Calculated properties

## Sc11TiO16 (I4/mmm, #139)
r²SCAN results
minimum plasma frequency over polarization directions: 2.14 eV
ratio of the second-largest to the largest principal plasma energy: 1
fraction of incident solar radiation absorbed by a flat surface: 45 %
T_vis (daylight, 10 nm thick film): 93 %
plasmonic figure of merit −ε′/ε″ at 633 nm: 2.09
reflectivity at 633 nm: 69 %